Simulation summary

Compound; Case; Functional; Remark; E(+2/0) − E_V, with E_V of amorphous Al2O3 [eV]
near-interfacial V_O defect containing 2 added H atoms, a-Al2O3 on a-SiO2; 0.5 Å into the a-SiO2 from interface 1; HSE06; "one site in one model; includes a wider rearrangement of the stack; this method missed its lab check"; 2.79